First-principles data

At the HSE06 on r2SCAN geometries level, Ge-doped InGaZnO4 (R3m, 11.1% of Zn sites substituted, 1.4×10²¹ cm⁻³) (Ga/Zn layer-ordered crystal, periodic neutral dopants on Cs sites, pristine r2SCAN cell, no SOC) (remark: not checked against measurements) shows a dopant-induced VB edge shift (host-core reference) of -0.156 eV, a spectral weight retained by the valence band edge of 64 %, a Ge character at the top of the valence band of 0.1 %, a change in CBM energy due to doping, with the host atom cores as reference of -0.412 eV, an unfolded weight at the conduction band edge Ec of 97 % and a germanium character of the conduction band edge of 2.4 %. According to r2SCAN with HSE06 band edges, a barium atom occupying a zirconium lattice site in ordered Hf0.5Zr0.5O2 in P21, #4 (chemically ordered alloy) (remark: a further charge may be stable) has a most positive thermodynamically stable charge state of 0.00 e and a q_min (lowest stable charge state) of -2 e. According to r2SCAN+rVV10, the etch step (*Ge)GeH3 → *GeH + GeH2(g) (GeH2 leaving; once the site has reacted with 2 H2) on Ge(111) surface with each topmost Ge atom bonded to one H atom (A_cell = 1.25 nm²) (remark: may include the relief of strain in an etched pit) has a change in outward dipole moment per cell after the reaction step and removal of any gaseous product, relative to the surface before the step of 0.03 e Å. At the HSE06 on r2SCAN geometries level, an O atom (bonded to 1 In and 2 Ga; 3.14 Å from the defect) at an O vacancy holding one H (charge +1; as H on metal; the missing O was bonded to 1 In and 2 Ga; nearest metals Ga at 1.9 Å, In at 2.3 Å, Ga at 2.8 Å, In at 3.5 Å and In at 3.6 Å) in a-In-Ga-O (cation ratio In:Ga = 1:1) (remark: such values missed their lab check; a learned potential made the glass) shows a nuclear quadrupole coupling constant C_Q of ¹⁷O of -5.94 MHz. According to r²SCAN, an H atom (neighbours Zn at 1.65 Å (which has 3 O), Zn at 1.68 Å (3 O); nearest O at 2.76 and 2.85 Å) at an O vacancy holding one H (charge +1; as H on metal; the missing O was bonded to 1 In, 1 Ga and 2 Zn; nearest metals Zn at 1.9 Å, Zn at 2.0 Å, Ga at 2.4 Å, In at 2.4 Å and Zn at 2.9 Å) in a-In–Ga–Zn–O with cation ratio In:Ga:Zn = 1:3:6 (remark: such values missed their lab check, which had only other elements; a learned potential made the glass) has a ²H C_Q of 0.086 MHz and an EFG asymmetry parameter η of 0.08. According to r2SCAN with HSE06 band edges, Zn on In's site in InAlP2 in P-4m2 (remark: may be too deep; only probably shallow; this method missed its lab check) has a (0/-) acceptor level above the valence band of 0.10 eV and a (0/-) acceptor level below the conduction band of 2.17 eV. At the ωB97X-D3(BJ) level, gaseous S(NEtMe)2⁻ (doublet, in loosely held pieces, anion of: bis(ethylmethylamido)sulfur) (remark: the ion is at best metastable) shows a S Hirshfeld charge of -0.47 e and a Hirshfeld ρs(S) of 0.03. According to r2SCAN+rVV10, polar orthorhombic (Pca21) HfO2 with Na on 6.25% of the cation sites and compensating vacancies on 4.69% of the O sites (stress-free, one quasi-random Hf30Na2O61 cell) has an orientationally averaged static dielectric constant, clamped cell of 24.1, a static dielectric constant for E ∥ a (long axis), clamped cell of 19.4, a strain-clamped static dielectric constant εbb of 22.8 and a clamped static relative permittivity along the polar axis c of 30.1. According to PBEsol on rescaled r2SCAN geometries, interstitial P in WSi2 in I4/mmm (under 1 bar of P2, if no compound forms) (remark: not checked against measurements) has a log₁₀ solubility of P (P/host atomic ratio) at 100 °C of -75.6, a log₁₀ solubility of P (P/host atomic ratio) at 400 °C of -44.0 and a log₁₀ solubility of P (P/host atomic ratio) at 800 °C of -29.2. According to PBEsol on HSE06 geometries, a molybdenum interstitial in wurtzite GaN (charge +3, spin 3/2, about Cs symmetry, nucleus: Ga with 4 N at 1.93 to 2.00 Å, 3.68 Å from the atom with the most spin, mean of 2 alike) has a ⁶⁹Ga quadrupole coupling constant of 14.8 MHz and a net unpaired spin inside the atomic Voronoi polyhedron of 0.012 electrons. According to optB88-vdW//rev-vdW-DF2, the reaction Rh(Me-amd)(CO)2* → Rh(Me-amd)(CO)* + CO* on Rh(111) precovered with 10.2 Si per nm² (1.57 nm² cell, Me-amd: N,N'-dimethylacetamidinate) (remark: the same calculation in rev-vdW-DF2 missed its lab check on clean surfaces' barriers; the surface itself rearranges; the barrier may be too high, as the path starts above the reactants' lowest state) has an activation energy from the adsorbed reactant of 0.95 eV. According to r²SCAN, Ge-for-Al substitution at the (211) twin boundary in θ-CuAl2 (Al substitutional site, 1.5 Å off the boundary plane, 1 solute/0.74 nm²) (remark: not checked against measurements) has a solute segregation energy, referenced to a substitutional site in bulk CuAl2 (negative values favour segregation) of 0.01 eV. According to ωB97X-D3(BJ), an intermediate of the gas-phase ligand exchange Sc(acac)3 + BH3 → ScH(acac)2 + BH2OC(CH3)(CHC(CH3)(O)) (singlet, with both the old and the new bonds; acac: acetylacetonate) has a S − ΣS(free reactants) at 298 K, 1 bar of -157.6 J/(mol K), a r_Sc–B (extra reactant–reactant bond) of 2.80 Å, a Mayer bond index of the additional Sc–B bond joining the two reactants of 0.14 and a q_Hirshfeld (first reactant fragment) of 0.29 e. At the r2SCAN ΔSCF on r2SCAN+rVV10 geometries level, a Si atom (bonded to O and 3 C) of intact adsorbed SiMe3(OH) on bare Cu(111) surface (adsorbate coverage of 1.14 per nm²) (remark: not checked against measurements; the hole is probably overscreened in this small cell) shows a core-level Si 2p3/2 binding-energy shift (relative to Si bonded to O and 3 C in gaseous SiMe3(OH), after adding the adsorbate-free surface's work function) of -0.28 eV and a final-state (screening) part of the Si 2p3/2 shift (relative to Si bonded to O and 3 C in gaseous SiMe3(OH), after adding the adsorbate-free surface's work function) of -1.66 eV. According to binary-encounter-Bethe (BEB) theory on G0W0 levels//ωB97X-D3(BJ), gaseous NbH (name: niobium monohydride) (remark: not checked against measurements) has a kiz (Maxwellian, Te = 2 eV) of 1.5e-15 m³/s, a kiz (Maxwellian, Te = 3 eV) of 7e-15 m³/s, a kiz (Maxwellian, Te = 5 eV) of 2.8e-14 m³/s and a kiz (Maxwellian, Te = 10 eV) of 9.2e-14 m³/s. At the rev-vdW-DF2//r2SCAN+rVV10 level, the reaction La-O-H* + Zr(NMe2)4 → La-O-Zr(NMe2)3* + HNMe2 (next cycle's ligand exchange; following O-H* + LaCp3 → O-La(C5H5)2* + CpH and then O-La(C5H5)2* + H2O → O-La(C5H5)(OH)* + CpH and then O-La(C5H5)(OH)* + H2O → O-La(OH)2* + CpH; the grafted La is bonded to two O and two OH of the surface) on α-cristobalite SiO2(101) with 4.9 single silanols per nm² (1.63 nm² cell) (remark: not checked against measurements; the starting surface has a lower form) shows a reaction energy with reactants and products at infinite separation of -1.73 eV, a reaction energy ΔEr before product desorption, referenced to the separated reactants of -2.77 eV and an energy change on desorption of the product molecule (adsorbed → gas) of 1.03 eV.